Computed values

Ta$_{2}$CN (No. 189), 2 + 2 superlattice / PET-OMat-S (machine-learned potential) / average volume per atom: 11.9 Å³/atom
RhPd (No. 123), 1 + 1 superlattice / PET-OMAD-S (machine-learned potential) / average volume per atom: 14.0 Å³/atom
Al$_{4}$NiRhRuCu (No. 25), 1 + 1 superlattice / r2SCAN / average volume per atom: 12.8 Å³/atom
CdHgZnS3 (P3m1) / PBEsol / average volume per atom: 23.1 Å³/atom
AuInB$_{2}$C$_{2}$ (No. 164) / r2SCAN+rVV10 (remark: doubtful: it relaxed to a cell whose proportions differ from the given one's by over 8%) / average volume per atom: 11.4 Å³/atom
TiZrSr$_{2}$O$_{6}$ (No. 123), 2 + 2 superlattice / PBEsol / average volume per atom: 13.0 Å³/atom
Al$_{2}$SbAs (No. 31), 2 + 2 superlattice / PET-MAD-S 1.6 (machine-learned potential) / average volume per atom: 26.1 Å³/atom
CoCuAl2 (P4/mmm) / PET-OMat-S (machine-learned potential) / average volume per atom: 12.4 Å³/atom
CrV (No. 123), 3 + 3 superlattice / PBEsol / average volume per atom: 11.9 Å³/atom
ScLiSeS (No. 156), 4 + 4 superlattice / PET-MAD-S 1.6 (machine-learned potential) / average volume per atom: 22.5 Å³/atom
Ge$_{2}$STe (No. 8) / PBEsol / average volume per atom: 22.6 Å³/atom
SnGeSi$_{6}$ (No. 156), 1 + 1 superlattice / r2SCAN+rVV10+SOC / average volume per atom: 21.9 Å³/atom
HfZrTi2Ge4 (P2/m), 2 + 2 superlattice / PBE / average volume per atom: 17.9 Å³/atom
Al4RuCuNbTi (Pmm2), 1 + 1 superlattice / PBEsol / average volume per atom: 14.8 Å³/atom
ZnCd$_{3}$S$_{2}$TeSe (No. 6), 3 + 3 superlattice / PBE / average volume per atom: 27.8 Å³/atom
CdSnSeS (No. 166), 4 + 4 superlattice / PET-OMat-S (machine-learned potential) / average volume per atom: 24.4 Å³/atom